Computed values

At the DFT (r2SCAN) level, PdCd₃ (#194) shows a formation energy of -0.25 eV per atom.
According to hybrid DFT (HSE06), Zr substituting for Sn in SnGe3O8 (P2/m) (1 in 4) (remark: doubtful: it includes the strain energy of another functional's geometry) has a substitution energy of -5.16 eV.
At the DFT-PBEsol level, Ti4AuIn3 (P4/mmm) shows a bulk modulus of 117 GPa.
At the TASK level, NbMo₆(0001) surface (#166) (6.4 Å thick) shows a work function of 3.34 eV.
According to MEAM (force field), Fe₂CoNi₃(11-20) surface (#164) (3.7 Å thick) has a surface energy of 2.12 J/m².
At the rVV10 level, V_Sn× in SnGeTe₃ (#162) (30-atom supercell) shows a density of states within about 0.4 eV of the Fermi level of 0.543 states/eV per atom.
At the r²SCAN+SOC level, La₄P₃F (#65) shows a density of states within about 0.4 eV of the Fermi level of 0.404 states/eV per atom.
At the DFT-PBEsol level, the (001) surface of CaNi4Ge6 (I-42m) (4.4 Å film) shows a work function of 4.47 eV.